With DFT-r2SCAN, we obtain for RhCmO3 in No. 62 an electric field gradient V_zz at Rh of -3.06 ×10²¹ V/m² and a Rh quadrupolar asymmetry parameter η_Q of 0.60.